Calculated properties

Nb2B3 in Cmcm by mBEEF → density of states within about 0.4 eV of the Fermi energy 0.277 states/eV per atom
SrCu2O3 in Cmmm, Sc substituting for Sr, 1 in 9 by DFT-HSE06 → density of states within about 0.4 eV of the Fermi energy 0.255 states/eV per atom
FeOs2RuAl8 in Pm, monoclinic by DFT (LDA) → density of states within about 0.4 eV of the Fermi energy 0.398 states/eV per atom, spin polarization around the Fermi energy 5.22 %, largest atomic spin magnetic moment 0.358 μB
TaMo3S4Se4, tellurium-for-sulfur substitution (Te_S) (site 2 of 4) in a sheet, 1-in-12 replacement by MS-PBEl → density of states within about 0.4 eV of the Fermi energy 0.337 states/eV per atom
Sc4RuAg in P4/mmm, neutral Sc vacancy (next to 4 Ag and 9 Sc), 24-atom cell by DFT-HSE06 → density of states within about 0.4 eV of the Fermi energy 0.583 states/eV per atom
Ta5AlSi2 in Fmmm, orthorhombic, tin-for-aluminum substitution (Sn_Al), 1-in-4 replacement by DFT-PBEsol → density of states within about 0.4 eV of the Fermi energy 0.301 states/eV per atom
Mg2Au9 in C2/m by DFT-r2SCAN → density of states within about 0.4 eV of the Fermi energy 0.246 states/eV per atom
Ta2NbWS8 in P-6m2, neutral S vacancy (site 3 of 4), 36-atom cell by r²SCAN+D3(BJ) → density of states within about 0.4 eV of the Fermi energy 0.436 states/eV per atom
ZrMn6AlSn5 in P-6m2, hexagonal, lead-for-tin substitution (Pb_Sn) (site 3 of 4), 1-in-15 replacement by DFT (LDA) → density of states within about 0.4 eV of the Fermi energy 0.742 states/eV per atom, spin polarization around the Fermi energy 15.26 %, total magnetization of the cell 35.27 μB, largest atomic spin magnetic moment 2.061 μB
Ta2Al in I4_1/amd, tetragonal by DFT-HSE06 → density of states within about 0.4 eV of the Fermi energy 0.357 states/eV per atom
Mg6CoSn2 in P-62m, hexagonal, neutral native tin interstitial (Sn_i), supercell of 27 atoms by DFT-HSE06 → density of states within about 0.4 eV of the Fermi energy 0.251 states/eV per atom, spin polarization around the Fermi energy 4.75 %, total magnetization of the cell 2.345 μB, largest atomic spin magnetic moment 1.397 μB
Ba5Ag in P4/mmm, tetragonal, magnesium-for-silver substitution (Mg_Ag), 1-in-4 replacement by MS-PBEl → density of states within about 0.4 eV of the Fermi energy 1.451 states/eV per atom
La16SiSb11Bi4 in I-42m, tetragonal by r²SCAN+rVV10 → density of states within about 0.4 eV of the Fermi energy 0.319 states/eV per atom
TiCu7Au2 in C2/m, monoclinic by DFT (LDA) → density of states within about 0.4 eV of the Fermi energy 0.460 states/eV per atom
Zr2TiSi2 in P4/mbm, tetragonal by rSCAN → density of states within about 0.4 eV of the Fermi energy 0.819 states/eV per atom
Ta3V3Si2Ge in P-6, hexagonal by DFT-r2SCAN → density of states within about 0.4 eV of the Fermi energy 0.405 states/eV per atom, spin polarization around the Fermi energy -20.59 %, isotropic shear modulus μ (Hill approximation) 119.5 GPa, Hill Young's modulus E_H 299.6 GPa, largest atomic spin magnetic moment 1.263 μB, energy of mixing ΔE_mix (reference states: TaVGe and TaVSi, both in space group P-62m) -9.771 meV atom⁻¹
Fe6PtPdNi4 in P4mm, tetragonal by DFT-HSE06 → density of states within about 0.4 eV of the Fermi energy 0.409 states/eV per atom, spin polarization around the Fermi energy -47.04 %, largest atomic spin magnetic moment 3.344 μB
Ti2Ir in I4/mmm, tetragonal, neutral missing iridium atom (v_Ir), supercell of 27 atoms by DFT (LDA) → density of states within about 0.4 eV of the Fermi energy 0.718 states/eV per atom
BaCaCuAl in R3m, rhombohedral, neutral antisite calcium on the barium sublattice (Ca_Ba), supercell of 28 atoms by r²SCAN+rVV10 → density of states within about 0.4 eV of the Fermi energy 0.843 states/eV per atom
InTiO2 in C2/m by DFT-HSE06 → density of states within about 0.4 eV of the Fermi energy 0.437 states/eV per atom
La2Ir3CuAl4 in C222, orthorhombic, zinc-for-aluminum substitution (Zn_Al) (site 2 of 3), 1-in-12 replacement by DFT-PBEsol → density of states within about 0.4 eV of the Fermi energy 0.662 states/eV per atom
AlB2-type YB2 in P6/mmm by r²SCAN+rVV10 → density of states within about 0.4 eV of the Fermi energy 0.286 states/eV per atom
AgCu3Al3 in R3m, rhombohedral, tin-for-aluminum substitution (Sn_Al) (next to 3 Ag and 9 Al), doped with 8.33% tin by MS-B86bl → density of states within about 0.4 eV of the Fermi energy 0.301 states/eV per atom
Ir2Ag3PtNi2Al8 in Amm2, orthorhombic by vdW-DF2 → density of states within about 0.4 eV of the Fermi energy 0.303 states/eV per atom
Hf4CoAg in P4/mmm, tetragonal by DFT (LDA) → density of states within about 0.4 eV of the Fermi energy 0.776 states/eV per atom, largest atomic spin magnetic moment 0.003 μB
SrAl in Cmcm, orthorhombic, cadmium-for-aluminum substitution (Cd_Al) (4-fold site), 1-in-16 replacement by DFT-r2SCAN → density of states within about 0.4 eV of the Fermi energy 0.672 states/eV per atom
Ba2IrGaN in P4/mmm by DFT-r2SCAN → density of states within about 0.4 eV of the Fermi energy 0.581 states/eV per atom
CrPt6Ga in P4/mmm, tetragonal, lead-for-gallium substitution (Pb_Ga), 1-in-4 replacement by DFT-PBEsol → density of states within about 0.4 eV of the Fermi energy 0.923 states/eV per atom, spin polarization around the Fermi energy 46.13 %, total magnetization of the cell 9.979 μB, largest atomic spin magnetic moment 2.613 μB
SrAg2InGa in Imm2 by DFT-r2SCAN → density of states within about 0.4 eV of the Fermi energy 0.418 states/eV per atom
Y4Ag2InGa in R-3m, rhombohedral, neutral missing yttrium atom (v_Y) (14-fold site), supercell of 32 atoms by optPBE-vdW → density of states within about 0.4 eV of the Fermi energy 0.725 states/eV per atom
Sc4Pt2PdAg in R-3m, rhombohedral by DFT-r2SCAN → density of states within about 0.4 eV of the Fermi energy 0.640 states/eV per atom
Sc2V2Ge2N in I4/mmm, tetragonal by DFT-HSE06 (remark: doubtful: the cell's symmetry or starting geometry may have kept it from a lower structure) → density of states within about 0.4 eV of the Fermi energy 0.621 states/eV per atom